Computed values

1. zinc blende gallium arsenide, complex formed by Te on the As site and an As-site vacancy, charge +2, atom: Ga with 2 As at 2.51 Å, 1 Ga at 2.83 Å and 1 Te at 2.94 Å, 1.9 Å from the defect: r2SCAN Bader charge of Ga (ground state) 0.38 e, change in the Bader charge of Ga (from the perfect crystal) -0.29 e
2. Zr(CH3O)(MeCp)2 adsorbed on Si-terminated ZrSi2(021) (axes c < a < b): rev-vdW-DF2 shortest bond from adsorbate Zr to surface Si 2.81 Å, shortest bond from adsorbate Zr to surface Zr 3.85 Å, shortest bond from adsorbate O to surface Si 1.82 Å, longest Zr-C bond length within the adsorbate 2.62 Å, longest C-C bond length within the adsorbate 1.50 Å, Zr-O bond length within the adsorbate 2.21 Å
3. hexagonal boron nitride, complex formed by antisite B on the N sublattice and Be on the B site, at the measured lattice, charge +3, atom: Be with 3 N at 1.73 to 1.78 Å and 1 B at 2.00 Å, part of the defect: HSE06 ΔSCF on r²SCAN geometries (remark: such values missed their lab check, which had only other elements) core-level Be 1s binding-energy shift (relative to Be on B's site at charge -1) 8.17 eV
4. clean β-Si3N4(0001) surface, etch step *NH2 + *NH → *N + NH3(g) (NH3 forming from NH2 and a neighbouring NH; once the site has reacted with 3 HBr), 1.50 nm² cell: r²SCAN+rVV10 (remark: the surface is metastable, as it has a lower form; charges from the smooth valence density) Bader charge of the reacting H atom at the transition state 0.52 e
5. wurtzite gallium nitride (P63mc), complex formed by S on the N site and a Ga-site vacancy, charge +1, C3v symmetry, local vibrational mode: the only one, 2-fold degenerate, in a phonon gap: HSE06 at r²SCAN's lattice (remark: its lab check passed, but had no case like this; the ground state's spin is unsure) harmonic wavenumber 357 cm-1
6. the antiphase boundary on (3 1 0) with displacement vector 1/2[1 -1 1] in CsCl-type OsAl: PBEsol + Landauer transport (remark: the same calculation in r2SCAN missed its lab check on pure metals' clean boundaries) specific resistance 2.12 fΩ m², mean electron reflection probability 73.6 %, Landauer conductance per area 0.3468 ×10¹⁵ S/m²
7. the aqueous cleavage of the Si-C bond of Si(OH)2F-CH3 (a cluster model of a low-k organosilicate) by NH2O⁻, 3 further explicit waters, etchant at 1 mol/L, associative path: ωB97M-V/SMD//B3LYP-D4 (remark: this method missed its lab check) Gibbs energy of the product complex relative to the separated reactants (25 °C) -112.5 kJ/mol
8. 3C-SiC (F-43m), vanadium (V, which isn't a vacancy) on Si's site, 3C polytype, charge 0, spin 1/2, about D2d symmetry: r²SCAN on HSE06 geometries net spin on all the C atoms -0.05 electrons, net spin on all the Si atoms 0.08 electrons, net spin on all the V atoms 0.97 electrons
9. step CCHCHCC* → CHCHC* + C2* on the (001) surface of η2-CuAl (b < c < a) with Al/Cu termination: r²SCAN+rVV10//rev-vdW-DF2 (remark: not checked against measurements) reaction energy (each species adsorbed separately) 1.22 eV
10. the aqueous cleavage of the Ge-O bond of Ge(OH)3-OSiH3 (a cluster model of SiGe's oxide) by H3PO4, 6 further explicit waters, etchant at 1 mol/L, associative path: ωB97M-V/C-PCM//B3LYP-D4 (remark: this method missed its lab check) Gibbs energy barrier at 25 °C (largest rise from the reactants or any minimum reached first) 63.4 kJ/mol, log10 of the Eyring rate per bond in s⁻¹ (25 °C, 1 mol/L of etchant) 1.7
11. single Ag adatom on free-standing pristine monolayer 1H-WSe2 under 4% biaxial tensile strain: RPBE on r²SCAN+rVV10 geometries (remark: not checked against measurements) barrier to pass through the sheet from where it lands 2.84 eV
12. amorphous In2O3, In atom (neighbours O at 2.06, 2.10, 2.15, 2.17 and 2.18 Å; nearest metal In at 2.93 Å; 2.42 Å from the defect) at an O vacancy (charge +2; the missing O was bonded to 4 In; nearest metals In at 2.4 Å, In at 2.4 Å, In at 2.4 Å, In at 2.5 Å and In at 3.1 Å): r2SCAN (remark: such values missed their lab check, which had only other elements; a learned potential made the glass; the sign means little, as η is near 1) quadrupole coupling C_Q of ¹¹⁵In -258 MHz, field-gradient asymmetry η 0.94
13. sphalerite zinc selenide, In on the Zn site, charge +1, atom: Zn with 4 Se at 2.44 to 2.49 Å, 4.1 Å from the defect: r²SCAN ΔSCF (remark: such values missed their lab check, which had only other elements) core-level Zn 2p binding-energy shift (relative to the perfect crystal) 0.37 eV, initial-state part of the Zn 2p shift (relative to the perfect crystal) 0.39 eV, final-state (screening) part of the Zn 2p shift (relative to the perfect crystal) -0.02 eV
14. monoclinic HfO2 (P21/c), Mg on Hf's site next to Sn on Hf's site, charge -1, spin 1/2, about C1 symmetry, nucleus: Mg with 6 O at 2.01 to 2.25 Å, part of the defect, 2.17 Å from the atom with the most spin: DD-PBE0 on HSE06 geometries (remark: this charge is never the stable one; the isotropic part lacks core polarization) isotropic ²⁵Mg hyperfine coupling a 1.98 MHz, axial ²⁵Mg hyperfine coupling b (A∥ = a + 2b) -0.25 MHz
15. ruthenium monosilicide (Pm-3m), vacancy-mediated migration of Mo, on Ru's site, paired with a vacancy of Ru: r2SCAN (remark: not checked against measurements; may not be converged with the cell's size) solute-vacancy binding energy (positive if they attract) -0.16 eV
16. AlHI* → AlH* + I* on D0₂₃-ZrAl3(110), Al-terminated: harmonic transition-state theory on r²SCAN+rVV10//rev-vdW-DF2 (remark: the same calculation in rev-vdW-DF2 missed its lab check on barriers) log10 of the forward rate constant in s⁻¹ (200 °C) 12.0, log10 of the forward rate constant in s⁻¹ (300 °C) 12.2, log10 of the forward rate constant in s⁻¹ (400 °C) 12.3, log10 of the backward rate constant in s⁻¹ (300 °C, per site at unit coverages) 10.0
17. (Y, Cl) co-doped rutile TiO2 with 1 Y replacing Ti and 1 Cl replacing O in 16 formula units, lowest arrangement found, stress-free, space group Cm, the ideal rutile cell's axes a ≤ b: PBEsol (remark: the same calculation in r2SCAN+rVV10 missed its lab check; the rutile cell can't hold a distortion that may lower it; the cell is polar, so this may be a frozen ferroelectric's response; undoped rutile TiO2 comes out much too soft) soft-mode frequency along a 59 cm-1, soft-mode frequency along b 59 cm-1, soft-mode frequency along c 75 cm-1, soft-mode share of the ionic permittivity along a 0.50, soft-mode share of the ionic permittivity along b 0.50, soft-mode share of the ionic permittivity along c 0.32
18. silicon carbodiimide nitride (Aea2), Gd on the C site: G0W0 from r²SCAN + r²SCAN relaxation energies (remark: a charge may not be stable; the host's gap may be too narrow; not converged with the cell's size; not checked against measurements; 4f levels left out) transition level above valence band (+2/+1) 2.28 eV, transition level above valence band (+1/0) 2.58 eV
19. Mg at the Σ3 (111)[1-10] symmetric tilt grain boundary (coherent twin) in fcc Rh, 1.33 solute atoms per nm²: PBEsol (remark: the same calculation in r2SCAN missed its lab check) segregation energy from its most stable site in bulk Rh (negative if bound) (most stable site) -0.09 eV
20. RuCp adsorbed on Al-terminated RuAl(100) precovered with 7.4 Al per nm², 1.07 nm² cell: rev-vdW-DF2 net Bader charge on the adsorbate -2.37 e, work function change on adsorption -0.61 eV, highest harmonic wavenumber of the adsorbate 3155 cm-1
21. amorphous 1:1:2 indium-gallium-zinc oxide, O atom (bonded to 1 In, 1 Ga and 2 Zn at 1.87 to 2.17 Å), defect-free, quenched sample 8: r2SCAN (remark: such values missed their lab check; a learned potential made the glass) quadrupole coupling C_Q of ¹⁷O 1.88 MHz, field-gradient asymmetry η 0.79
22. solid Ga(C9H15O2)3 (C9H15O2 has SMILES CCCCC(C(C)=O)=C(C)[O-]), molecular crystal, space group P-1, 2 formula units per primitive cell, hypothetical packing copied from the Co analogue: rev-vdW-DF2 density 1.320 g/cm³
23. Mo (Im-3m), Y on Mo's site: PBEsol on r²SCAN geometries (remark: not checked against measurements) solution energy (against bulk Y) 1.39 eV
24. CaF2 (Fm-3m), interstitial Pd: r²SCAN with HSE06 band edges (remark: a lower state may be missing; such peaks were too low in GaN) emission peak if radiative (hole capture at charge 0) 3.45 eV